Calculated properties

Within PBEsol on HSE06 geometries, the V$_\text{Si}$–Zn$_\text{Si}$ pair in Si (charge -1, spin 1/2, about Cs symmetry, nucleus: Si with 3 Si at 2.35 to 2.39 Å and 1 Zn at 2.73 Å, 5.51 Å from the atom with the most spin) (remark: the isotropic part lacks core polarization) is found to have a ²⁹Si Fermi contact term of -175 MHz and an anisotropic ²⁹Si hyperfine constant b (A∥ = a + 2b) of -12.6 MHz.
The C$_\text{N}$–B$_\text{Si}$ pair in β-Si$_3$N$_4$ (charge -1, spin 1/2, on the N site with 3 Si at a mean 1.73 Å, about Cs symmetry, nucleus: Si with 4 N at 1.71 to 1.75 Å, 4.1 Å from the atom with the most spin, mean of 2 alike) was studied in DD-PBE0 on HSE06 geometries (remark: the isotropic part lacks core polarization), where its ²⁹Si Fermi contact term equals -2.56 MHz and its anisotropic ²⁹Si hyperfine constant b (A∥ = a + 2b) equals -0.45 MHz.
The V$_\text{Si}$–Ti$_\text{Si}$ pair in 4H-SiC (4H polytype, charge -2, spin 1, on the hexagonal site of Si and the quasi-cubic site of Si, about Cs symmetry, nucleus: Si with 4 C at 1.84 to 1.91 Å, 3.65 Å from the atom with the most spin) was studied in PBEsol on HSE06 geometries (remark: the isotropic part lacks core polarization), where its ²⁹Si Fermi contact term equals 9.32 MHz and its anisotropic ²⁹Si hyperfine constant b (A∥ = a + 2b) equals 0.05 MHz.
The point defect Ir$_\text{i}$ in alpha-quartz SiO$_2$ (charge +1, spin 1, about C2 symmetry, nucleus: Si with 4 O at 1.60 to 1.63 Å, 3.4 Å from the atom with the most spin, mean of 2 alike) was studied in DD-PBE0 on HSE06 geometries (remark: the isotropic part lacks core polarization), where its ²⁹Si Fermi contact term equals 1.19 MHz and its anisotropic ²⁹Si hyperfine constant b (A∥ = a + 2b) equals -0.36 MHz.